Computed values

1. Nb3S4 (space group P63/m), (10-10) surface: r2SCAN+rVV10 surface energy γ 1.0 J m⁻²
2. La$_{3}$Dy$_{3}$Cu$_{2}$Si$_{2}$S$_{14}$(02-21) surface (space group No. 143): r2SCAN+rVV10 surface energy γ 0.9 J m⁻²
3. Y$_{2}$IrGe$_{6}$(112) surface (space group No. 64): DFT (r2SCAN) surface energy γ 1.2 J m⁻²
4. BeZr4Ta2Br12 (space group P-1), (011) surface: r2SCAN+rVV10 surface energy γ 0.2 J m⁻²
5. BiCuI$_{4}$(112) surface (space group No. 91): DFT (r2SCAN) surface energy γ 0.2 J m⁻²
6. Ni$_{3}$GaSb(21-30) surface (space group No. 187), spin polarization neglected: DFT (r2SCAN) surface energy γ 1.6 J m⁻²
7. LaZnPO (space group P4/nmm), (103) surface: r2SCAN+rVV10 (remark: may be polar) surface energy γ 1.1 J m⁻²
8. ilmenite MgSnO$_{3}$(0001) surface: DFT (r2SCAN) surface energy γ 1.1 J m⁻²
9. AcCo$_{2}$Si$_{2}$(100) surface (space group No. 129): DFT (r2SCAN) surface energy γ 1.3 J m⁻²
10. TlBa$_{2}$TaO$_{6}$(3-1-21) surface (space group No. 148): DFT (r2SCAN) (remark: may be polar) surface energy γ 1.1 J m⁻²
11. La$_{2}$Th$_{2}$O$_{7}$(111) surface (space group No. 227): r2SCAN+rVV10 (remark: may be polar) surface energy γ 1.2 J m⁻²
12. YI$_{2}$(01-13) surface (space group No. 164): r2SCAN+rVV10 surface energy γ 0.3 J m⁻²